- In<sub>7</sub>GaO<sub>12</sub> [C2/c, No. 15], In vacancy diffusion, ion charge: 3, path: the easiest that leads in all three directions: r2SCAN on a learned potential's paths energy barrier to migration in three dimensions using only the diffusing ion's own sites 2.19 eV
- SrAg<sub>2</sub>Ge<sub>2</sub>(101) surface [I4/mmm, No. 139], top layer a half layer of Sr, then Ag: DFT (r2SCAN) perpendicular relaxation of the outermost strontium atoms away from the slab's central plane -0.31 angstrom
- chalcopyrite AgGaSe<sub>2</sub>, H interstitial defect (H<sub>i</sub>), at the chemical potential limit most favorable to the defect: r2SCAN with HSE06 band edges defect formation energy ΔH<sub>D</sub>,q (q = +1, E<sub>F</sub> = E<sub>V</sub>) 0.76 eV, defect formation energy ΔH<sub>D</sub>,q (q = -1, E<sub>F</sub> = E<sub>V</sub>) 3.22 eV
- YAM (Y<sub>4</sub>Al<sub>2</sub>O<sub>9</sub>), (20-1) slab, top layer a half layer of AlO<sub>2</sub>, then a half layer of Y<sub>4</sub>O<sub>5</sub>, a half layer of AlO<sub>2</sub> and AlO<sub>2</sub>: DFT (r2SCAN) γ<sub>surf</sub> 1.4 J/m²
- monoclinic HfO2 [P21/c], Lu on Hf's site: hybrid DFT (HSE06) spin magnetic moment in the +1 charge state 2 μB, spin magnetic moment in the 0 charge state 1 μB, spin magnetic moment in the -1 charge state 0 μB
- Rb<sub>2</sub>PtC<sub>2</sub>(10-10) surface [P-3m1, No. 164], top layer Rb, then PtC<sub>2</sub>: DFT (r2SCAN) (remark: The ionisation energy lies outside the usual range, so it may be wrong) perpendicular relaxation of the outermost rubidium atoms away from the slab's central plane -0.14 angstrom
- CuP<sub>2</sub> [P2<sub>1</sub>/c, No. 14]: DFT (r2SCAN) calculated E<sub>g</sub> (direct) 1.02 eV
- zinc-blende ZnSe [F-43m, No. 216], interstitial Ge diffusion, q=+2: DFT (r2SCAN) E<sub>m</sub> (3D) 0.83 eV